DFT results

| crystal | symmetry | system | theory | calculated band-gap energy [eV] |
|---|---|---|---|---|
| C$_{8}$H$_{4}$N$_{2}$S$_{2}$ | P2$_{1}$/c | at 2 GPa | SG4 | 2.7 |